- W(110) (clean surface), Mo(CO)6 adsorbed on a full inhibitor layer of acetylacetone (enol) (bound by Hacac → C5H7O2* + ½ H2; 2.7 per nm²), in-plane cell area 1.48 nm²: r2SCAN+rVV10 d(O_mol···H_inh), shortest 2.67 angstrom, vertical position of the precursor's Mo atom relative to the topmost non-hydrogen atom of the unperturbed layer, positive above 3.6 angstrom, net Bader charge of the adsorbed molecule -0.02 e
- hydroxylated monoclinic ZrO2(-111), with 4.5 bridging OH per nm², reaction O-H* + Hf(OtBu)4 → O-Hf(OtBu)3* + tBuOH (Hf(OtBu)4 = tetrakis(tert-butoxo)hafnium), 1.33 nm² cell: rev-vdW-DF2//r2SCAN+rVV10 (remark: r2SCAN+rVV10 missed its lab check on barriers) E_TS − E(separated reactants) -1.60 eV
- wurtzite GaN (space group P63mc), Co on Ga's site, charge 0, spin 2, about Cs symmetry, nucleus: N with 1 Co at 1.94 Å and 3 Ga at 1.94 to 1.96 Å, 1.94 Å from the atom with the most spin: HSE atomic p spin population ρ_p (PAW sphere) 0.128 electrons
- a-In–Ga–Zn–O with cation ratio In:Ga:Zn = 1:4:1, O atom (bonded to 2 In and 1 Ga; 3.23 Å from the defect) at interstitial H (charge +1; as a hydroxyl; nearest metals Ga at 2.5 Å, Zn at 2.5 Å, In at 3.0 Å, Ga at 3.4 Å and In at 3.4 Å): r²SCAN (remark: such values missed their lab check; a learned potential made the glass) ¹⁷O quadrupolar coupling constant C_Q 6.38 MHz, electric field gradient asymmetry parameter 0.32
- amorphous Ga-Zn oxide (Ga:Zn = 1:1), O atom (neighbours Ga at 1.90 Å (which has 3 O), Zn at 1.99 Å (4 O), Zn at 2.04 Å (4 O), Zn at 2.13 Å (4 O); 3.44 Å from the defect) at an O vacancy (charge +1; the missing O was bonded to 1 Ga and 3 Zn; nearest metals Ga at 1.9 Å, Zn at 2.5 Å, Zn at 2.6 Å, Zn at 2.7 Å and Ga at 3.6 Å): r²SCAN (remark: a learned potential made the glass; this form is never the stable one in HSE06) local s spin magnetization inside the PAW sphere 0.008 electrons, p-electron spin moment of the atom within its PAW sphere 0.063 electrons
- the reaction Mo(NH2)F4* → Mo(HF)(NH)F3* on Mo/N-terminated β-Mo2N(001): rev-vdW-DF2 length of the breaking N-H bond in the transition state 1.38 angstrom, F-H bond length in the transition state (forming bond) 1.12 angstrom, magnitude of the imaginary frequency at the transition state in the rigid-slab approximation 740 cm-1, Q_ads^TS (Bader, net) -1.42 e, zero-point energy correction to the forward activation energy -0.17 eV
- c-boron monophosphide, germanium substitutional on boron, in the q = +1 charge state: HSE (remark: from a small supercell, whose images affect the defect strongly) germanium–phosphorus distance for the 4 closest phosphorus neighbors 2.20 angstrom, stretching force constant between germanium and each of its 4 nearest phosphorus atoms 15.4 eV/Å²
- the aqueous cleavage of the Si-N bond of Si(NHSiH3)2F-NHSiH3 (a cluster model of silicon nitride) by water (helped by NH3), 3 further explicit waters, etchant at 1 mol/L, associative path: ωB97M-V/C-PCM//B3LYP-D4 (remark: this method missed its lab check; a lower path may exist; ωB97M-V's Si-N barriers are far below those from measured etch rates) Gibbs free energy of activation ΔG‡ at 25 °C for the greatest climb from the reactants or any previously reached minimum 58.5 kJ/mol, log10 of the per-bond transition state theory rate in s⁻¹ at 25 °C in 1 M etchant 2.5
- gas-phase reaction CH3CH2SH + SiCl(OSiH3)3 → HCl + Si(OSiH3)3(SCH2CH3), second reactant: a molecular model of a chloride; surface modeled: silica: PW6B95-D3(BJ)//ωB97X-D3(BJ) (remark: not checked against measurements) enthalpy of the singlet transition state relative to the separated reactants at 298 K 92.3 kJ/mol
- loss of one F atom from adsorbed SiF2N(CH3)2 to the surface, forming SiFN(CH3)2* and F*, on Si-terminated NbSi2(10-12): harmonic transition-state theory on optB88-vdW//rev-vdW-DF2 (remark: the same calculation in rev-vdW-DF2 missed its lab check on barriers) log10 k_fwd (s⁻¹) at 200 °C 0.8, log10 k_fwd (s⁻¹) at 300 °C 2.9, log10 k_fwd (s⁻¹) at 400 °C 4.3, log10 of the reverse rate constant in s⁻¹ at 300 °C, per site at unit coverages 7.6
- a-In–Ga–Zn–O with cation ratio In:Ga:Zn = 2:1:2, O atom (bonded to 1 In, 1 Ga and 1 Zn; 1.77 Å from the defect) at interstitial H (charge +1; as a hydroxyl; nearest metals Zn at 2.4 Å, In at 2.5 Å, Ga at 2.5 Å, Ga at 2.5 Å and Zn at 2.6 Å): r²SCAN (remark: such values missed their lab check; a learned potential made the glass; the sign means little, as η is near 1) ¹⁷O quadrupolar coupling constant C_Q -1.91 MHz, electric field gradient asymmetry parameter 0.94
- scission of surface-bound CH2NCH into surface-bound CH2N and CH on the Al termination of θ-CuAl2(001): r2SCAN+rVV10//rev-vdW-DF2 (remark: the same calculation in rev-vdW-DF2 missed its lab check) activation energy (E_a) relative to the adsorbed reactant state 1.36 eV
- H/Ru(0001) (1 ML, fcc hollow), N atom (in NH3; bonded to 3 H, and to Ru of the surface) of reacted NH2 (turned into NH3 (with H from the slab, on Ru)), coverage = 0.99/nm2: PBEsol ΔSCF on r2SCAN+rVV10 geometries (remark: other products may be lower) N 1s core-electron binding energy (CEBE) from E_F on a scale anchored to one measured line 399.91 eV
- low-density a-InGaZnO4 (ρ = 5.53 g/cm³), O atom (bonded to 1 In, 1 Ga and 2 Zn; 2.87 Å from the defect) at an O vacancy holding one H (charge +1; as H on metal; the missing O was bonded to 2 In and 1 Ga; nearest metals Ga at 2.0 Å, In at 2.1 Å, In at 2.7 Å, Ga at 3.0 Å and Zn at 3.3 Å): r²SCAN (remark: such values missed their lab check; a learned potential made the glass; the sign means little, as η is near 1) ¹⁷O quadrupolar coupling constant C_Q 3.05 MHz, electric field gradient asymmetry parameter 0.91
- H at the Σ3(111)[1-10] coherent twin boundary in fcc Cu, interstitial, 1.51 solute atoms/nm²: r2SCAN + Landauer transport (remark: this method missed its lab check on pure metals' clean boundaries; the solute hardly binds there; the solute's site lies off the boundary plane; may not be converged) excess specific resistance relative to the clean boundary 0.0279 fΩ m², specific resistance 0.0530 fΩ m², R̄ 5.58 %, area-normalized Landauer conductance 1.053 ×10¹⁵ S/m²
- phosphosilicate glass (PSG) with P:Si = 1:8 (Si32P4O74 model), reaction P-O + H2 → P-H + H-O of one molecule with one P-O bond, for one 1.55 Å P–O bond chosen for a low-energy transition state, attacked P bonded to 4 O, leaving O bonded to 1 P and 1 Si with a bond angle of 147°: PBE0-D3(BJ) on r2SCAN+rVV10 geometries (remark: the glass is a bond-switching model) calculated electronic gap of the cell at k = 0 before the gas molecule enters 7.79 eV, calculated Γ-point band gap of the supercell in the pre-reaction complex 7.82 eV, calculated cell bandgap at the Γ point after the reaction 7.88 eV